| Crystal | Symmetry | Theory | Remark | Result | observed |
|---|---|---|---|---|---|
| ordered SrSe0.5S2.5 | #1 | DFT-r2SCAN | doubtful | average high-frequency dielectric constant 5.348; static refractive index n(0) averaged over directions 2.313 | - |
| BaZrO3 | I4/mcm | DFT-r2SCAN | doubtful | average high-frequency dielectric constant 4.483; static refractive index n(0) averaged over directions 2.117 | BaZrO3 (Pm-3m): electronic permittivity = 4 |
| Cs3NaAuI2Cl | Pm | AK13 | - | average high-frequency dielectric constant 2.443; static refractive index n(0) averaged over directions 1.563 | - |
| Cs2TaOCl5 | #107 | DFT-PBEsol | - | average high-frequency dielectric constant 2.981; static refractive index n(0) averaged over directions 1.726; n_e − n_o -0.057 | - |